compound, symmetry, case, method, net spin magnetisation per cell [μB], maximum site-projected spin moment [μB]
hexagonal Gd2O3, P-3m1, "Na substituting for Gd, 8.33% Na", r²SCAN, 75, 6.901